Calculated properties

Lu2Ni2In (space group P4/mbm), (100) surface plane, 3.6 Å thin film by PBEsol -> density of states within about 0.2 eV of the Fermi energy 0.647 states/eV per atom